(H2)_i in a-InGaZnO4 (270 K/ps quench) | DD-PBE0 (remark: a learned potential made the glass; not checked against measurements) | standard deviation over sites beside voids of the lowest single-hop barrier (charge 0, H2 moves to another place): 0.48 eV | standard deviation over sites beside voids of the lowest single-hop barrier (charge 0, from H2 to one H on metal and a hydroxyl): 0.15 eV